crystal	space group	case	theory	remark	ionization potential (IP) [eV]	measured
(112̄0)-oriented InGa₂As₃ surface	P3m1	8.4 Å slab	WC	-	4.91	-
(010)-oriented Ga₂AlAs₂Sb surface	Cm	6.3 Å slab	PBEsol+D3	-	4.92	-
(010)-oriented auric oxide surface	Fdd2	9.7 Å slab	GGA-PBE	-	6.54	-
(112̄0)-oriented lanthanum yttrium oxide surface	P3m1	3.8 Å slab	HSE06@PBE	-	5.61	-
(100)-oriented polar orthorhombic zirconium dioxide surface	-	10.5 Å slab	GGA-PBE	-	7.29	-
monoclinic indium monoselenide	C2/m	two-dimensional (2D) nanosheet, 4-layer	PBE+D3(BJ)	-	5.43	-
(010)-oriented InGaPAs surface	Cm	6.2 Å slab	PBE+D3	-	5.41	-
TiSiC2	P3m1	(11-20) surface, 8.0 Å film	GGA-PBE	-	4.40	-
(010)-oriented B₅N₂P₃ surface	Imm2	14.8 Å slab	r²SCAN	-	5.38	-
(110)-oriented rocksalt rubidium hydride surface	Fm3̄m	16.8 Å slab	GGA-PBEsol	-	3.16	-
Al6SbP2As3	P31m	(10-10) surface, 6.0 Å film	GGA-PBE	-	5.30	-
(110)-oriented Y₂ScInN₄ surface	P4mm	4.7 Å slab	SCAN	-	3.46	-
(0001)-oriented α-quartz silica surface	P3₁21	12.7 Å slab	GGA-PBEsol	-	8.40	SiO2 (amorphous): ionisation energy 9.4 eV
(112̄0)-oriented Li₄Cl₃Br surface	R3̄m	5.6 Å slab	GGA-PBE	-	6.15	-
(100)-oriented Ba₂SnPbO₆ surface	I4/m	11.8 Å slab	SCAN	-	6.16	-
(010)-oriented YPb₂VO₆ surface	Amm2	12.4 Å slab	GGA-PBEsol	-	6.16	-
(112̄0)-oriented zinc germanium nitride surface	R3m	4.8 Å slab	GGA-PBE	-	5.60	-
Ruddlesden-Popper Ba2ZrO4	I4/mmm	(001) surface, 13.4 Å film	GGA-PBEsol	-	3.87	-
(110)-oriented thortveitite-type magnesium pyroarsenate surface	-	15.3 Å slab	revTPSS	doubtful: the cells may differ in a second way, such as a distortion that only some of them made, so their differences needn't come from the stated change	7.66	-
alpha-SnO	P4/nmm	sheet, 1 layer	DFT-LDA	-	5.51	SnO (P4/nmm): ionisation energy 4.65 eV (film, p-type, measured in air, photoelectron spectroscopy in air)
(112̄0)-oriented Al₂CTe surface	R3m	5.4 Å slab	WC	-	4.23	-
Sc₂GaN₃	-	(101̄0) surface slab, thickness ≈ 8 Å, indexed as {211} in the underlying cubic cell, Al substituted for the outermost Sc	GGA-PBEsol	-	5.29	-
(100)-oriented alpha-cadmium sulphate surface	-	13.0 Å slab	GGA-PBEsol	-	7.65	-
Hf₃TiSSe₇	Cm	two-dimensional (2D) nanosheet, 2-layer	PW91	-	5.59	-
MoSSe	P-3m1	sheet, 2 layers	SCAN	-	6.03	-
cinnabar CdTe	P3121	(10-10) surface, 13.1 Å film	PBE+D3(BJ)	-	4.52	CdTe (F-43m): ionisation energy 5.8 eV
(110)-oriented PbSn₄Te₅ surface	I4/mmm	6.4 Å slab	SCAN	-	4.09	-
(001)-oriented scheelite hafnium germanate surface	-	7.9 Å slab	GGA-PBE	-	7.51	-
Mo₂TeS₃	Cm	two-dimensional (2D) nanosheet, 2-layer	vdW-DF	doubtful	4.16	-
Bi2InSbTe6	-	S substituting for Te (site 2 of 6) in a sheet, 1 in 12	GGA-PBEsol	doubtful	5.13	-
GeSb2Se4	R3m	sheet, 1 layer	LAK	doubtful	4.85	-
(001)-oriented scheelite-type NaO₄I surface	I4₁/a	11.7 Å slab	r²SCAN	-	8.68	-